According to PBEsol ΔSCF on r2SCAN+rVV10 geometries, a surface Zn atom (bonded to 3 O, and to N of the adsorbate; 1.1 Å below the adsorbate-free surface's top heavy atom) beside the adsorbed product of the step O-H* + Sn(iPr)(NMe2)3 → O-Sn(iPr)(NMe2)2* + HNMe2 on hydroxylated wurtzite ZnO(0001), with 5.6 bridging OH per nm² (coverage 0.92 per nm²) (remark: its lab check passed, but had no case like this; the slab has an unscreened polarization field; the slab's own field lowers the top's lines by roughly 0.2 eV against the substrate's; its calibration, in a metal, may not carry over; the product may have lower forms) has a Zn 2p3/2 BE (vs. E_vac of the adsorbate-free surface, one-point calibration to experiment) of 1024.09 eV.